Calculated properties

At the PBE level, trigonal NbV2C3 (P-3m1) shows a ΔEf of -0.50 eV atom⁻¹. At the WC level, tetragonal TaTeF2 (P4/mmm) shows a ΔEf of -1.75 eV atom⁻¹.